Simulation summary

[DFT (r2SCAN)] diffusion of the interstitial B along the (101)[010] symmetric tilt grain boundary in θ-CuAl2 (remark: not checked against measurements; a lower structure of the clean boundary exists): energy change on moving the defect from bulk CuAl2 to the boundary (negative if energetically favourable) = -0.39 eV